First-principles data

diamond cubic silicon, Al substitutional adjacent to a N substitutional, charge -1, spin 1/2, about Cs symmetry, nucleus: Si with 4 Si at 2.35 to 2.36 Å, 3.75 Å from the atom with the most spin, mean of 2 alike by r2SCAN on HSE06 geometries (remark: the isotropic part lacks core polarization) → isotropic ²⁹Si hyperfine coupling a -36.7 MHz, axial ²⁹Si hyperfine coupling b (A∥ = a + 2b) -3.95 MHz